Computed values

Crystal	Space group	Theory	Result
rhombohedral YTiN₂	R3̄m, no. 166	DFT-PBEsol	elastic constant C13 134.0 GPa; elastic constant C33 454.4 GPa; elastic constant C44 176.8 GPa; Drude plasma energy (mean over directions) 5.453 eV; Drude plasma energy (in the basal plane) 5.232 eV; Drude plasma energy (along c) 5.870 eV
rhombohedral Cd₇S₄Se₃	R3m, no. 160	DFT-PBEsol	elastic constant C13 40.98 GPa; elastic constant C33 89.92 GPa; elastic constant C44 13.98 GPa; Poisson's ratio (Hill average) 0.368; longitudinal speed of sound in a polycrystal 3.877 km/s; transverse speed of sound in a polycrystal 1.770 km/s
tetragonal Cs₂Li₂SeTe	P4mm, no. 99	DFT-PBEsol	elastic constant C13 12.64 GPa; elastic constant C33 28.45 GPa; elastic constant C44 8.19 GPa; Poisson's ratio (Hill average) 0.253; longitudinal speed of sound in a polycrystal 2.773 km/s; transverse speed of sound in a polycrystal 1.595 km/s
Mn2AlSi	I4mm	DFT-PBEsol	elastic constant C13 116.4 GPa; elastic constant C33 363.2 GPa; elastic constant C44 74.24 GPa; Poisson's ratio (Hill average) 0.264; longitudinal speed of sound in a polycrystal 7.656 km/s; transverse speed of sound in a polycrystal 4.334 km/s